Calculated properties

Cd2Se3TeZn2 [P3m1, No. 156] / DFT-PBEsol / shear modulus (Hill average) 18.05 GPa / Young's modulus (Hill average) 48.62 GPa / elastic constant C11 74.38 GPa / elastic constant C12 41.21 GPa / elastic constant C13 36.53 GPa / elastic constant C33 101.1 GPa
Cu2LuSi2Y [P-6m2, No. 187] / DFT-r2SCAN / density of states within about 0.4 eV of the Fermi level 0.339 states/eV per atom
BN2Sc [P3m1, No. 156], lattice fixed to that of AlBN2 / HSEsol / calculated band gap 0.00 eV
AlLi2 [Immm, No. 71] / OFR2 / calculated band gap 0.00 eV